Simulation summary

We ran r²SCAN+rVV10 on C16H10AgClN2O4 [Pc, monoclinic] and found that its dNN(C–H) is 1.08 angstrom, its dNN(C–N) is 1.33 angstrom, its minimum C–C interatomic distance is 1.38 angstrom, its dNN(O–Cl) is 1.44 angstrom and its dNN(Ag–N) is 2.21 angstrom. When Rb2MgPd2O6 [C2/m] is calculated with r²SCAN, the dNN(Pd–O) is 2.03 angstrom, the dNN(Mg–O) is 2.09 angstrom and the dNN(Rb–O) is 2.80 angstrom. When Ta2WO6 [P4_2/mnm, tetragonal] is calculated with r²SCAN+U, the dNN(Ta–O) is 1.98 angstrom and the dNN(W–O) is 2.14 angstrom. We ran r²SCAN+rVV10 on C12H18CdN10O10P2 [P-1] and found that its dNN(O–H) is 0.97 angstrom, its dNN(N–H) is 1.04 angstrom, its dNN(C–H) is 1.08 angstrom, its minimum N–N interatomic distance is 1.32 angstrom, its dNN(C–N) is 1.34 angstrom and its minimum C–C interatomic distance is 1.37 angstrom. We ran r²SCAN on AuNp(PO4)2 [P-1, triclinic] and found that its dNN(P–O) is 1.50 angstrom, its dNN(Au–O) is 2.00 angstrom and its dNN(Np–O) is 2.13 angstrom. We ran r²SCAN on Ca3Ag2Au4 [C2/m, monoclinic] and found that its dNN(Ag–Au) is 2.71 angstrom and its dNN(Ca–Au) is 3.08 angstrom. We ran r²SCAN on Sr2InGa3 [Fmmm, orthorhombic] and found that its minimum Ga–Ga interatomic distance is 2.48 angstrom, its dNN(In–Ga) is 2.65 angstrom, its dNN(Sr–Ga) is 3.45 angstrom and its dNN(Sr–In) is 3.52 angstrom. When Hf2AuP [R-3m, rhombohedral] is calculated with r²SCAN, the dNN(Hf–P) is 2.55 angstrom and the dNN(Hf–Au) is 2.87 angstrom. When FePd5Pt2 [Pbam, orthorhombic] is calculated with r²SCAN, the dNN(Fe–Pd) is 2.70 angstrom, the dNN(Fe–Pt) is 2.70 angstrom, the dNN(Pd–Pt) is 2.70 angstrom and the minimum Pd–Pd interatomic distance is 2.72 angstrom. We ran r²SCAN on Ag3PbBr2F6 [C2/m, monoclinic] and found that its dNN(Pb–F) is 2.08 angstrom, its dNN(Ag–F) is 2.41 angstrom and its dNN(Ag–Br) is 2.58 angstrom. When MgHf3Zr4N8 [R-3m, rhombohedral] is calculated with r²SCAN, the dNN(Hf–N) is 2.24 angstrom, the dNN(Mg–N) is 2.24 angstrom and the dNN(Zr–N) is 2.30 angstrom. When C8H12MgN2O8 [P2_1/c, monoclinic] is calculated with r²SCAN+rVV10, the dNN(H–O) is 0.98 angstrom, the dNN(H–C) is 1.08 angstrom, the dNN(C–O) is 1.25 angstrom, the dNN(N–C) is 1.33 angstrom and the dNN(Mg–O) is 2.05 angstrom. When Ti3Cu4Ge4 [Immm, orthorhombic] is calculated with r²SCAN, the dNN(Cu–Ge) is 2.33 angstrom and the dNN(Ti–Ge) is 2.74 angstrom. When CrAl [Fd-3m, cubic] is calculated with r²SCAN, the dNN(Cr–Al) is 2.61 angstrom and the minimum Cr–Cr interatomic distance is 2.61 angstrom. We ran r²SCAN+rVV10 on Cs3K2CuSb2 [R-3m, rhombohedral] and found that its dNN(Cu–Sb) is 2.49 angstrom, its dNN(K–Sb) is 3.57 angstrom, its dNN(Cs–Cu) is 3.63 angstrom and its dNN(Cs–K) is 3.81 angstrom. We ran r²SCAN on Ca2NF [Fd-3m] and found that its dNN(Ca–N) is 2.38 angstrom and its dNN(Ca–F) is 2.59 angstrom. When La3Y2Sb3 [P6_3/mcm, hexagonal] is calculated with r²SCAN+rVV10, the dNN(La–Sb) is 3.21 angstrom and the minimum Y–Y interatomic distance is 3.27 angstrom. We ran r²SCAN on Ag4SnBi [F-43m, cubic] and found that its minimum Ag–Ag interatomic distance is 2.82 angstrom, its dNN(Ag–Sn) is 3.30 angstrom and its dNN(Ag–Bi) is 3.31 angstrom. When Cr2CAs [R-3m] is calculated with r²SCAN, the dNN(Cr–C) is 2.06 angstrom and the dNN(Cr–As) is 2.59 angstrom. We ran r²SCAN+rVV10 on C22H16Cl4CuS18 [P-1, triclinic] and found that its dNN(C–H) is 1.08 angstrom, its minimum C–C interatomic distance is 1.34 angstrom, its dNN(C–S) is 1.66 angstrom and its dNN(Cu–Cl) is 2.27 angstrom. We ran r²SCAN on La2MgGa3 [Fmmm, orthorhombic] and found that its minimum Ga–Ga interatomic distance is 2.53 angstrom, its dNN(Mg–Ga) is 2.67 angstrom, its dNN(La–Ga) is 3.28 angstrom and its dNN(La–Mg) is 3.36 angstrom. We ran r²SCAN on Ca3La2Mg4 [P-3m1] and found that its dNN(La–Mg) is 3.31 angstrom, its minimum Mg–Mg interatomic distance is 3.35 angstrom and its dNN(Ca–Mg) is 3.36 angstrom. We ran r²SCAN on Y5Ir4Ag [P4/mmm, tetragonal] and found that its dNN(Y–Ir) is 2.92 angstrom and its dNN(Y–Ag) is 3.16 angstrom. We ran r²SCAN on Ti2TaSi6 [C222, orthorhombic] and found that its minimum Si–Si interatomic distance is 2.53 angstrom, its dNN(Ti–Si) is 2.58 angstrom and its dNN(Ta–Si) is 2.62 angstrom. When Na3Nd2ErS6 [C2/m] is calculated with r²SCAN, the dNN(Er–S) is 2.74 angstrom, the dNN(Nd–S) is 2.84 angstrom and the dNN(Na–S) is 2.91 angstrom. We ran r²SCAN on SrAcAl3O7 [Cmm2] and found that its dNN(Al–O) is 1.73 angstrom, its dNN(Ac–O) is 2.47 angstrom and its dNN(Sr–O) is 2.53 angstrom. We ran r²SCAN+U+rVV10 on AgVI4 [C2/m, monoclinic] and found that its dNN(V–I) is 2.81 angstrom and its dNN(Ag–I) is 2.89 angstrom. When CdI3 [C2] is calculated with r²SCAN+rVV10, the dNN(Cd–I) is 2.80 angstrom and the minimum I–I interatomic distance is 2.94 angstrom. When LaPd2PtSi [P4mm, tetragonal] is calculated with r²SCAN, the dNN(Pt–Si) is 2.34 angstrom, the dNN(Pd–Si) is 2.39 angstrom and the dNN(La–Pt) is 3.05 angstrom. We ran r²SCAN on CsKZnSn [P2_1/m, monoclinic] and found that its dNN(Zn–Sn) is 2.58 angstrom, its dNN(K–Sn) is 3.65 angstrom and its dNN(Cs–Zn) is 3.85 angstrom. When Au5Zn4In [P4/mmm] is calculated with r²SCAN, the dNN(Au–Zn) is 2.73 angstrom and the dNN(Au–In) is 2.99 angstrom. When LaPdPtZn2 [Imm2] is calculated with r²SCAN, the dNN(Pd–Zn) is 2.51 angstrom, the dNN(Pt–Zn) is 2.53 angstrom, the minimum Zn–Zn interatomic distance is 2.59 angstrom and the dNN(La–Pt) is 3.03 angstrom.